Measurements on YCuO2 (phase not stated) find an optical gap of 3.5 eV. When 2H-YCuO2 is calculated with GLLB-SC, the computed Eg is 4.83 eV.

When Ag2SnSe3 in Imm2 is calculated with DFT (r2SCAN), the formation energy from the elements is -0.28 eV atom⁻¹.